First-principles data

| compound | symmetry | system | theory | theoretical E$_{g}$ [eV] | experiment |
|---|---|---|---|---|---|
| SbBN$_{2}$ | P$\bar{6}$m2 | - | rVV10 | 0.0 | - |
| β-Si$_{3}$N$_{4}$ | P6$_{3}$/m | relaxed from P63 | HSE06 | 5.7 | Si3N4 (amorphous): band gap 5.0 eV (298 K) |
| ZrMo$_{3}$S$_{8}$ | Pmm2 | (010)-plane biaxial strain: -1.2% | PBE+D3(BJ) | 0.0 | - |
| NaSbO$_{2}$ | P4mm | (110)-plane biaxial strain: +2% | HSE06@PBE | 1.6 | - |